Computed values

Bi2HgBa2 (space group Ibam, #72) / DFT-PBEsol / formation energy: -0.77 eV per atom
CdPbSSe (space group R3m, #160) / DFT-HSE06 / calculated band gap: 1.72 eV
InAlO3 (space group P63/mmc), (10-10) surface, 5.6 Å film / PBEsol+D3 (remark: doubtful: it includes the strain energy of another functional's geometry) / surface energy: 1.28 J/m²
MoW2Si6 (space group C2/m, #12), (110) facet, 8.5 Å thick layer / DFT-r2SCAN (remark: doubtful: it includes the strain energy of another functional's geometry) / surface energy: 2.44 J/m²
ordered Cd0.75Hg0.25Te (space group Cm, #8), (010) facet, 4.6 Å thick layer / PET-OMat-S (machine-learned potential) / surface energy: 0.12 J/m²
Ta2VTi2C5 (space group R-3m, #166) / DFT-r2SCAN / density of states within about 0.4 eV of the Fermi level: 0.319 states/eV per atom
SnO2 (space group P3221, #154), (0001) facet, 10.6 Å thick layer / SCAN (remark: doubtful: it includes the strain energy of another functional's geometry) / surface energy: 0.49 J/m²
MoW2NbSi8 (space group Cmmm, #65), (010) facet, 4.0 Å thick layer / DFT-PBEsol / density of states within about 0.2 eV of the Fermi level: 1.077 states/eV per atom
FeNaO2 (space group C2/m, #12), substitutional Cd on the Fe site, 1 out of 8 / DFT (LDA) / calculated gap between filled and empty levels: 0.000 eV
ordered PtSe1.5Te0.5 (space group P3m1, #156), nanosheet, 1L nanosheet / PW91 (remark: doubtful: the gap is so narrow that the bands may be crossed or inverted) / calculated band gap: 0.05 eV
ordered PdTe0.5Se1.5, nanosheet / DFT-HSE06 (remark: doubtful: the step to a band edge, which was taken from another method's bands, may not hold here) / electron affinity: 3.86 eV
Ta3Br8, sheet / DFT (LDA) (remark: doubtful: the average over energy may be far from the value at the Fermi level itself, and can even change the other way) / density of states within about 0.4 eV of the Fermi level: 0.254 states/eV per atom
In2Ba3O5F2 (space group I4/mmm, #139), substitutional Ti on the In site, 1 out of 4 / vdW-DF-cx (remark: doubtful) / net spin moment of the cell: 0.124 μB / largest spin moment on one atom: 0.052 μB
ordered Ge0.25Si0.75 (space group C2/m, #12), (100) facet, 19.0 Å slab, dangling bonds saturated with H / DFT-PBEsol / surface energy relative to the bulk and H2 molecules: 0.240 J/m²
ordered Zr0.5Ti0.5C (space group R-3m, #166), neutral interstitial O atom, supercell size: 28 atoms / DFT-PBE / largest shift of a host atom: 0.222 Å
TiTa2Si6 (space group C222) / MACE-MPA-0 (machine-learned potential) / bulk modulus: 222 GPa